r2SCAN meta-GGA predicts that GaGe3N5 (P63/mmc) has a volume of 12.7 Å³/atom.
r2SCAN meta-GGA predicts that NbGa3B2 (P-1) has a net moment of 0.00 μB/atom.
As measured, TiNi (Pm-3m) has a formation enthalpy of -67.7 kJ/mol (B2, 298.15 K, calorimetry). r2SCAN meta-GGA predicts that CsCl-type nickel titanium has an energy of formation of -0.33 eV/atom.
derived from the RPA on formation and cohesion (on r²SCAN's orbitals) predicts that Li2Sc3AsS4 (R-3m) has a heat of formation per weight by the RPA of 5.001 kJ/g.
r2SCAN meta-GGA predicts that Al2BN3 (P2_1) (non-spin-polarized) has a calculated least direct gap of 2.73 eV.
r2SCAN meta-GGA predicts that Ni3RhSi4 (Pm) has a bulk modulus of 189 GPa.
Experiment gives Ta2O5 (phase not stated) a cohesive energy of 7.16 eV per atom (atomization enthalpy at 298 K, from measured heats, thermochemical cycle). Experiment gives Ta2O5 (rhombic) a density of 8.2 g/cm³. r²SCAN+rVV10 predicts that B-tantalum(V) oxide (C2/c) (non-spin-polarized) has a density of 8.87 g/cm³ and a cohesive energy of 7.55 eV/atom.
r2SCAN meta-GGA predicts that VWN3 (C2/c) (remark: the magnetic order is undecided) has a largest atomic moment of 0.32 μB, a magnetisation of 0.09 T, a size of the spin polarisation at Fermi level of 10 % and a lead of parallel spins over the best other order of 0.0 meV per magnetic atom.
r2SCAN meta-GGA gives AlTh2ON3 (I4mm) a shear modulus of 118 GPa and a Young's modulus of 295 GPa.
r²SCAN+rVV10 gives a (2 1 0)-oriented K3BiTe3 surface (P2_13) a surface energy of 0.35 J/m2.
r²SCAN+U gives Sr2FeRuO6 (P2_1/c) an energy of formation of -2.29 eV/atom.
r2SCAN meta-GGA gives SrF2 (Amm2) a net moment of 0.00 μB/atom.
DD-r²SCANH with spin-orbit coupling gives BaScAlTe4 (I-4) an excess of the least direct gap over the band gap by DD-r2SCANH of 0.33 eV.
r2SCAN meta-GGA gives U3N5 (P21/c) an energy of formation of -1.66 eV/atom.
r²SCAN+U, by a search for non-collinear orders predicts that Li2Mn9GeO12 (P3m1) has a net moment with spins free to turn of 0.00 μB per formula unit.
r2SCAN meta-GGA predicts that RhIrAl2 (P4/mmm) has an energy of formation of -1.10 eV/atom.